| Formula | Symmetry | Method | Result |
|---|---|---|---|
| YNi3ZnAl | P2/m | r²SCAN | ε_2^inter(3 eV) 8.2; ε_2^inter(5 eV) 5.4 |
| Cr2Ni9Rh | P4/mmm | r²SCAN | ε_2^inter(3 eV) 16; ε_2^inter(5 eV) 5.6 |
| Mg2AuGe | P4/mmm | r²SCAN | ε_2^inter(0.5 eV) 60; ε_2^inter(0.75 eV) 46; ε_2^inter(1 eV) 27; ε_2^inter(1.25 eV) 18; ε_2^inter(1.5 eV) 11; ε_2^inter(2 eV) 4.8 |
| Y3Pd2PtSn3 | P-62m | r²SCAN | ε_2^inter(0.5 eV) 10; ε_2^inter(0.75 eV) 5.4; ε_2^inter(1 eV) 13; ε_2^inter(1.25 eV) 26; ε_2^inter(1.5 eV) 39; ε_2^inter(2 eV) 17 |
| Sr3Ag2O5 | Immm | r²SCAN | ε_2^inter(0.5 eV) 0.15; ε_2^inter(0.75 eV) 5.7; ε_2^inter(1 eV) 6.6; ε_2^inter(1.25 eV) 2.4; ε_2^inter(1.5 eV) 0.79; ε_2^inter(2 eV) 1.2 |
| Zr3TaC2N2 | R-3m | r²SCAN | ε_2^inter(3 eV) 3.0; ε_2^inter(5 eV) 9.9 |
| Ta2MoSi2 | P4/mbm | r²SCAN | ε_2^inter(3 eV) 18; ε_2^inter(5 eV) 9.9 |
| ZnInP | R-3m | r²SCAN | ε_2^inter(0.5 eV) 1.2; ε_2^inter(0.75 eV) 1.4; ε_2^inter(1 eV) 3.9; ε_2^inter(1.25 eV) 16; ε_2^inter(1.5 eV) 23; ε_2^inter(2 eV) 31 |
| HfZrSi | Fmmm | r²SCAN | ε_2^inter(0.5 eV) 46; ε_2^inter(0.75 eV) 32; ε_2^inter(1 eV) 30; ε_2^inter(1.25 eV) 26; ε_2^inter(1.5 eV) 22; ε_2^inter(2 eV) 18 |
| BaCuSnAs2 | C2/m | r2SCAN+rVV10 | ε_2^inter(3 eV) 14; ε_2^inter(5 eV) 9.7 |
| LaPdAg2In4 | R-3m | r²SCAN | ε_2^inter(3 eV) 14; ε_2^inter(5 eV) 5.6 |
| Hf5GaSb3 | P63/mcm | r²SCAN | ε_2^inter(0.5 eV) 66; ε_2^inter(0.75 eV) 49; ε_2^inter(1 eV) 43; ε_2^inter(1.25 eV) 37; ε_2^inter(1.5 eV) 32; ε_2^inter(2 eV) 21 |
| TaNb2Ga | P4/mmm | r²SCAN | ε_2^inter(0.5 eV) 55; ε_2^inter(0.75 eV) 42; ε_2^inter(1 eV) 45; ε_2^inter(1.25 eV) 45; ε_2^inter(1.5 eV) 41; ε_2^inter(2 eV) 28 |
| Hf3PtN | Cmcm | r²SCAN | ε_2^inter(0.5 eV) 36; ε_2^inter(0.75 eV) 35; ε_2^inter(1 eV) 32; ε_2^inter(1.25 eV) 27; ε_2^inter(1.5 eV) 24; ε_2^inter(2 eV) 18 |
| ZrIn3 | Pm-3m | r²SCAN | ε_2^inter(3 eV) 14; ε_2^inter(5 eV) 11 |
| Hf4ZnGeC2 | P-6m2 | r²SCAN | ε_2^inter(0.5 eV) 62; ε_2^inter(0.75 eV) 39; ε_2^inter(1 eV) 41; ε_2^inter(1.25 eV) 33; ε_2^inter(1.5 eV) 17; ε_2^inter(2 eV) 19 |
| TbTiSi | P4/nmm | r²SCAN | ε_2^inter(3 eV) 12; ε_2^inter(5 eV) 7.3 |
| LaMg2Cu2 | I4/mmm | r²SCAN | ε_2^inter(3 eV) 7.7; ε_2^inter(5 eV) 4.4 |
| LaY2Ru2 | P4/mbm | r²SCAN | ε_2^inter(3 eV) 20; ε_2^inter(5 eV) 6.0 |
| La2Au4InSn3 | P-4m2 | r²SCAN | ε_2^inter(3 eV) 13; ε_2^inter(5 eV) 6.8 |
| Sc3TaRu4 | I4/mmm | r²SCAN | ε_2^inter(0.5 eV) 26; ε_2^inter(0.75 eV) 18; ε_2^inter(1 eV) 7.0; ε_2^inter(1.25 eV) 6.2; ε_2^inter(1.5 eV) 14; ε_2^inter(2 eV) 21 |
| Ni2IrTe6 | P-31m | r2SCAN+rVV10 | ε_2^inter(3 eV) 11; ε_2^inter(5 eV) 6.7 |
| SrCaPdAg | F-43m | r²SCAN | ε_2^inter(0.5 eV) 6.2; ε_2^inter(0.75 eV) 7.5; ε_2^inter(1 eV) 10; ε_2^inter(1.25 eV) 16; ε_2^inter(1.5 eV) 23; ε_2^inter(2 eV) 10 |
| CaY2Ni4Al2 | C2/m | r²SCAN | ε_2^inter(3 eV) 9.9; ε_2^inter(5 eV) 4.3 |
| BaIr3Sn2 | P6/mmm | r²SCAN | ε_2^inter(3 eV) 8.5; ε_2^inter(5 eV) 6.3 |
| NbWPt14 | P4/mmm | r²SCAN | ε_2^inter(3 eV) 19; ε_2^inter(5 eV) 6.3 |
| Mg4Ag5Zn | P4/mmm | r²SCAN | ε_2^inter(3 eV) 5.2; ε_2^inter(5 eV) 2.4 |
| TbNiGa | Pnma | r²SCAN | ε_2^inter(0.5 eV) 83; ε_2^inter(0.75 eV) 62; ε_2^inter(1 eV) 42; ε_2^inter(1.25 eV) 23; ε_2^inter(1.5 eV) 19; ε_2^inter(2 eV) 19 |
| Sr2AuP2 | C2/m | r2SCAN+rVV10 | ε_2^inter(3 eV) 11; ε_2^inter(5 eV) 6.0 |
| LaRhAu | P21/c | r²SCAN | ε_2^inter(3 eV) 14; ε_2^inter(5 eV) 8.8 |
| SrAg3S3 | R-3 | r²SCAN | ε_2^inter(0.5 eV) 22; ε_2^inter(0.75 eV) 6.1; ε_2^inter(1 eV) 2.3; ε_2^inter(1.25 eV) 1.0; ε_2^inter(1.5 eV) 0.39; ε_2^inter(2 eV) 0.20 |
| TiTa2Si | Cmcm | r²SCAN | ε_2^inter(3 eV) 16; ε_2^inter(5 eV) 11 |